formula	space group	functional	electronic DOS in a window of about ±0.2 eV centered on the Fermi energy [states/eV per atom]
tetragonal intermetallic Ba₂Rh	P4₂/mnm	DFT (LDA)	1.054